| formula | symmetry | case | method | density of states within about 0.4 eV of the Fermi level [states/eV per atom] |
|---|---|---|---|---|
| V3Pd2 | I4/mmm | W substituting for V (13-fold site), 1 in 15 | r2SCAN+SOC | 0.841 |
| TiCo7Al8 | #139 | near configuration | r2SCAN+rVV10 | 0.560 |
| Zr4AlC2Sb | #187 | - | HSE06 | 0.333 |
| Nb3Ti5C8 | #160 | C-site B (B_C) (site 2 of 8), dopant: B, 12.5% | r²SCAN | 0.242 |